HSE06 run on In5P2As2Sb (space group Cm, no. 8), +1.6% uniaxial deformation along [100], cell otherwise fixed finished: computed bandgap = 0.31 eV
PET-MAD-S 1.6 (machine-learned potential) run on Ru3Ge2 (space group P-3m1, no. 164) finished: G_VRH = 52.55 GPa, Hill Young's modulus EH = 142.9 GPa, elastic modulus C11 = 257.7 GPa, elastic modulus C12 = 152.2 GPa, elastic modulus C13 = 127.9 GPa, elastic modulus C33 = 214.7 GPa
PBEsol run on ScPt5S (space group P4/mmm, no. 123) finished: volume = 15.6 Å^3/atom
PET-OMAD-S (machine-learned potential) run on chalcopyrite CuInTe2 (remark: without LO-TO splitting) finished: highest-frequency Γ mode without LO–TO splitting = 182 cm^-1